Simulation summary

We ran DFT (PBEsol) on gamma-CuI [#216] and found that its Voigt–Reuss–Hill shear modulus is 16.57 GPa, its isotropic Young's modulus in the Voigt–Reuss–Hill (VRH) scheme is 44.70 GPa, its elastic stiffness coefficient c11 is 61.93 GPa, its elastic stiffness coefficient c12 is 42.86 GPa, its elastic stiffness coefficient c44 is 23.99 GPa and its ω_max(Γ) of the simulation cell is 155.6 1/cm. Experimentally, it has a C11 of 45.1 GPa (sphalerite), a C12 of 30.7 GPa (sphalerite) and a C44 of 18.2 GPa (sphalerite). When Ga₄As₃Sb [#156] is calculated with DFT (PBEsol), the Voigt–Reuss–Hill shear modulus is 37.21 GPa, the isotropic Young's modulus in the Voigt–Reuss–Hill (VRH) scheme is 93.35 GPa, the elastic stiffness coefficient c11 is 116.1 GPa, the elastic stiffness coefficient c12 is 42.56 GPa, the elastic stiffness coefficient c13 is 27.95 GPa and the elastic stiffness coefficient c33 is 141.2 GPa. We ran DFT (PBEsol) on AlN [#216] and found that its Voigt–Reuss–Hill shear modulus is 120.2 GPa, its isotropic Young's modulus in the Voigt–Reuss–Hill (VRH) scheme is 300.6 GPa, its elastic stiffness coefficient c11 is 287.2 GPa, its elastic stiffness coefficient c12 is 157.7 GPa and its elastic stiffness coefficient c44 is 181.7 GPa. Measurements on AlN (P63mc) find a shear modulus of 131 GPa and a Young's modulus of 308 GPa (298 K). We ran DFT (PBEsol) on Ta₃NbC₂ [#156] and found that its Voigt–Reuss–Hill shear modulus is 135.6 GPa, its isotropic Young's modulus in the Voigt–Reuss–Hill (VRH) scheme is 347.0 GPa, its elastic stiffness coefficient c11 is 477.1 GPa, its elastic stiffness coefficient c12 is 162.8 GPa, its elastic stiffness coefficient c13 is 144.6 GPa and its elastic stiffness coefficient c33 is 502.2 GPa. We ran DFT (PBEsol) on shandite (Ni₃Pb₂S₂) and found that its Voigt–Reuss–Hill shear modulus is 29.84 GPa, its isotropic Young's modulus in the Voigt–Reuss–Hill (VRH) scheme is 78.84 GPa, its elastic stiffness coefficient c11 is 103.4 GPa, its elastic stiffness coefficient c12 is 57.75 GPa, its elastic stiffness coefficient c13 is 54.17 GPa and its elastic stiffness coefficient c33 is 123.7 GPa. When InYAl2N4 [I-4] is calculated with PET-MAD-S 1.6 (machine-learned potential), the Voigt–Reuss–Hill shear modulus is 63.95 GPa, the isotropic Young's modulus in the Voigt–Reuss–Hill (VRH) scheme is 169.0 GPa, the elastic stiffness coefficient c11 is 231.0 GPa, the elastic stiffness coefficient c12 is 126.2 GPa, the elastic stiffness coefficient c13 is 138.5 GPa and the elastic stiffness coefficient c33 is 166.9 GPa. When Nb2WCN2 [P3m1] is calculated with PET-MAD-S 1.6 (machine-learned potential), the Voigt–Reuss–Hill shear modulus is 200.2 GPa, the isotropic Young's modulus in the Voigt–Reuss–Hill (VRH) scheme is 484.7 GPa, the elastic stiffness coefficient c11 is 510.8 GPa, the elastic stiffness coefficient c12 is 164.4 GPa, the elastic stiffness coefficient c13 is 121.4 GPa and the elastic stiffness coefficient c33 is 684.7 GPa. When rock salt SrSe [#225] (+2.25% shear strain between [001] and [110]) is calculated with DFT (PBEsol), the Voigt–Reuss–Hill shear modulus is 29.22 GPa, the isotropic Young's modulus in the Voigt–Reuss–Hill (VRH) scheme is 72.20 GPa, the strain energy is 1.004 meV atom⁻¹, the shear stress is 0.482 GPa and the Hill-averaged Poisson ratio is 0.236. When Mg₅Al₃ [#38] is calculated with DFT (PBEsol) (remark: doubtful), the Voigt–Reuss–Hill shear modulus is 24.49 GPa, the isotropic Young's modulus in the Voigt–Reuss–Hill (VRH) scheme is 63.33 GPa, the ΔE_mix vs. P63/mmc Mg and P63/mmc Al is 11.00 meV atom⁻¹, the Hill-averaged Poisson ratio is 0.293, the longitudinal acoustic velocity (polycrystalline average) is 6.266 km s⁻¹ and the transverse sound velocity vt of the polycrystalline aggregate is 3.391 km s⁻¹. When TiMo [Pm-3m] is calculated with MACE-MPA-0 (machine-learned potential), the Voigt–Reuss–Hill shear modulus is 11.38 GPa, the isotropic Young's modulus in the Voigt–Reuss–Hill (VRH) scheme is 33.15 GPa, the elastic stiffness coefficient c11 is 169.4 GPa, the elastic stiffness coefficient c12 is 105.9 GPa, the elastic stiffness coefficient c44 is 4.75 GPa and the Hill-averaged Poisson ratio is 0.457. When rock salt BaSe [#225] is calculated with DFT (PBEsol), the Voigt–Reuss–Hill shear modulus is 22.80 GPa, the isotropic Young's modulus in the Voigt–Reuss–Hill (VRH) scheme is 57.56 GPa, the elastic stiffness coefficient c11 is 93.54 GPa, the elastic stiffness coefficient c12 is 13.78 GPa and the elastic stiffness coefficient c44 is 15.40 GPa. We ran DFT-LDA on ScGaAlN₃ [#156] (on the lattice of ScInAlN3) and found that its Voigt–Reuss–Hill shear modulus is 101.3 GPa, its isotropic Young's modulus in the Voigt–Reuss–Hill (VRH) scheme is 251.7 GPa, its elastic stiffness coefficient c11 is 373.2 GPa, its elastic stiffness coefficient c12 is 84.41 GPa and its elastic stiffness coefficient c13 is 32.44 GPa. We ran PET-OMAD-S (machine-learned potential) on CdMgSe₂ [#160] and found that its Voigt–Reuss–Hill shear modulus is 13.20 GPa, its isotropic Young's modulus in the Voigt–Reuss–Hill (VRH) scheme is 36.36 GPa, its elastic stiffness coefficient c11 is 71.17 GPa, its elastic stiffness coefficient c12 is 40.90 GPa, its elastic stiffness coefficient c13 is 36.23 GPa and its elastic stiffness coefficient c33 is 74.32 GPa. When Ca₂NH [#166] is calculated with DFT (PBEsol), the Voigt–Reuss–Hill shear modulus is 40.86 GPa, the isotropic Young's modulus in the Voigt–Reuss–Hill (VRH) scheme is 98.43 GPa, the elastic stiffness coefficient c11 is 143.8 GPa, the elastic stiffness coefficient c12 is 34.20 GPa and the elastic stiffness coefficient c13 is 22.18 GPa. When AuAg2Ga [P-6m2] is calculated with DFT (PBEsol), the Voigt–Reuss–Hill shear modulus is 32.71 GPa, the isotropic Young's modulus in the Voigt–Reuss–Hill (VRH) scheme is 90.03 GPa, the elastic stiffness coefficient c11 is 165.8 GPa, the elastic stiffness coefficient c12 is 104.1 GPa, the elastic stiffness coefficient c13 is 92.89 GPa and the elastic stiffness coefficient c33 is 180.5 GPa. When KMgSb [#129] is calculated with DFT (PBEsol), the Voigt–Reuss–Hill shear modulus is 15.29 GPa, the isotropic Young's modulus in the Voigt–Reuss–Hill (VRH) scheme is 37.93 GPa, the elastic stiffness coefficient c11 is 56.10 GPa, the elastic stiffness coefficient c12 is 7.73 GPa, the elastic stiffness coefficient c13 is 14.14 GPa and the elastic stiffness coefficient c33 is 36.96 GPa.